Computed values

| formula | space group | system | functional | separation between the lead atom and each of its 4 nearest phosphorus atoms [Å] | force constant k of the Pb–P stretch (4 nearest P atoms) [eV/Å²] |
|---|---|---|---|---|---|
| zinc-blende InP | F-43m | Pb on In's site, charge +1 | r2SCAN meta-GGA | 2.62 | 5.3 |